V$_{4}$AuAlSi$_{2}$ [P$\bar{6}$m2]
functional: hybrid DFT (HSE06)
C33: 242.2 GPa
C44: 88.02 GPa
VRH Poisson's ratio: 0.341

Ta$_{3}$CrAl$_{2}$C$_{2}$ [P3m1], +2% biaxial strain in the (0001) plane
functional: HISS
cell volume per atom: 13.5 Å³ per atom